Calculated properties

| crystal | space group | case | functional | theoretical minimum vertical band gap [eV] |
|---|---|---|---|---|
| S<sub>4</sub>SnZr | Cm, #8 | nanosheet, thickness of 2 layers | rVV10 | 0.736 |